Simulation summary

Crystal	Symmetry	System	Method	Result	experiment
Ba3ScBi2O9	P-3m1	Ge_Bi center, 1 of 4 replaced	r2SCAN	density of electronic states g(E) within roughly 0.4 eV on either side of the Fermi level 0.073 states/eV per atom	-
Y2ScGa2	P4/mbm	Gd_Y center, 1 of 12 replaced	PBEsol	density of electronic states g(E) within roughly 0.4 eV on either side of the Fermi level 1.038 states/eV per atom; spin polarization P close to the Fermi level -1.48 %; total magnetic moment per cell 7.236 μ_B; largest single-site spin moment (m_max) 7.038 μ_B	-
B2 MnPd	Pm-3m	Ag_Pd center, 1 of 16 replaced	WC	density of electronic states g(E) within roughly 0.4 eV on either side of the Fermi level 0.638 states/eV per atom; total magnetic moment per cell 0.000 μ_B; largest single-site spin moment (m_max) 4.014 μ_B	-
FeAlSi	I4mm	V_Fe⁰ center, periodic cell with 27 atoms	LDA	density of electronic states g(E) within roughly 0.4 eV on either side of the Fermi level 0.465 states/eV per atom; spin polarization P close to the Fermi level -7.72 %; total magnetic moment per cell 5.384 μ_B; largest single-site spin moment (m_max) 0.847 μ_B	-
Ti8CN4	P-4m2	-	vdW-DF-C09	density of electronic states g(E) within roughly 0.4 eV on either side of the Fermi level 0.534 states/eV per atom	-
V6WGe	Pm-3	Zr_W center, 1 of 4 replaced	r²SCAN+rVV10	density of electronic states g(E) within roughly 0.4 eV on either side of the Fermi level 0.896 states/eV per atom	-
TaAl7	Fm-3m	-	HSE06	density of electronic states g(E) within roughly 0.4 eV on either side of the Fermi level 0.520 states/eV per atom	-
β-MoB2	R-3m	S substituting for B (site 2 of 2), 1 in 16	HSE06	density of electronic states g(E) within roughly 0.4 eV on either side of the Fermi level 0.231 states/eV per atom	-
α-elemental iron	-	-	OFR2	density of electronic states g(E) within roughly 0.4 eV on either side of the Fermi level 0.866 states/eV per atom; spin polarization P close to the Fermi level 38.03 %; largest single-site spin moment (m_max) 2.175 μ_B	ordered moment 2.2 μB (for Fe, polarized neutron diffraction)
Sc2NbB6	P6/mmm	-	HSE06	density of electronic states g(E) within roughly 0.4 eV on either side of the Fermi level 0.147 states/eV per atom	-
dimagnesium silicide	Pnma	Ca_Mg center (13-fold site), 1 of 32 replaced	PBEsol	density of electronic states g(E) within roughly 0.4 eV on either side of the Fermi level 0.227 states/eV per atom	-
Sn7Ge2Si5	Imm2	Al substituting for Sn (site 6 of 7), 1 in 14	r2SCAN	density of electronic states g(E) within roughly 0.4 eV on either side of the Fermi level 0.123 states/eV per atom	-
Mn2Ag13Bi6O18	R3m	close dopant pair	LDA	density of electronic states g(E) within roughly 0.4 eV on either side of the Fermi level 0.168 states/eV per atom; spin polarization P close to the Fermi level 23.14 %; total magnetic moment per cell 4.72 μ_B; largest single-site spin moment (m_max) 2.291 μ_B	-
Ti5Ta	P2/m	-	rVV10	density of electronic states g(E) within roughly 0.4 eV on either side of the Fermi level 1.623 states/eV per atom	-
Mg2NbRh4In	P4/mmm	neutral In-on-Nb antisite, 32-atom cell	SOGGA	density of electronic states g(E) within roughly 0.4 eV on either side of the Fermi level 0.276 states/eV per atom	-
Ba3V2O3S4	P63	Sc substituting for V (3-fold site), 1 in 4	LDA	density of electronic states g(E) within roughly 0.4 eV on either side of the Fermi level 0.206 states/eV per atom; spin polarization P close to the Fermi level 65.85 %; total magnetic moment per cell 1.555 μ_B; largest single-site spin moment (m_max) 0.821 μ_B	-
pentatantalum trisilicide	Fmmm	Co_Si center (site 1 of 3), 1 of 12 replaced	PBEsol	density of electronic states g(E) within roughly 0.4 eV on either side of the Fermi level 0.425 states/eV per atom	-
La8Ge3Se5	R-3m	-	HSE06	density of electronic states g(E) within roughly 0.4 eV on either side of the Fermi level 0.234 states/eV per atom	-
Hf2Zn3Ga	Pmm2	-	r2SCAN	density of electronic states g(E) within roughly 0.4 eV on either side of the Fermi level 0.403 states/eV per atom	-
Al2PAs	P-6m2	Si_As center, 1 of 9 replaced	PBEsol	density of electronic states g(E) within roughly 0.4 eV on either side of the Fermi level 0.221 states/eV per atom	-
lacunar spinel V4AlS8	F-43m	Se_S center (4-fold site), 1 of 16 replaced	PBEsol	density of electronic states g(E) within roughly 0.4 eV on either side of the Fermi level 0.572 states/eV per atom; spin polarization P close to the Fermi level 7.34 %; total magnetic moment per cell 1.78 μ_B; largest single-site spin moment (m_max) 0.612 μ_B	-
Ta2NbMo3	P4/mmm	neutral Mo-on-Ta antisite, 24-atom cell	LDA	density of electronic states g(E) within roughly 0.4 eV on either side of the Fermi level 0.675 states/eV per atom	-
Nb4N5	I4/m	S_N center (4-fold site), 1 of 20 replaced	r²SCAN+D3(BJ)	density of electronic states g(E) within roughly 0.4 eV on either side of the Fermi level 0.297 states/eV per atom	-
La3IrPt2	C2/m	Ni_Pt center (site 1 of 2), 1 of 12 replaced	HSE06	density of electronic states g(E) within roughly 0.4 eV on either side of the Fermi level 0.485 states/eV per atom	-